Compound	Theory	Remark	Formation energy (gas-phase references: CH₄, NH₃, H₂) [eV]
CH₃CH(CH₃)N adsorbed on θ-CuAl₂(101) (Al/Cu-terminated)	optB88-vdW//rev-vdW-DF2	the same calculation in rev-vdW-DF2 missed its lab check	0.97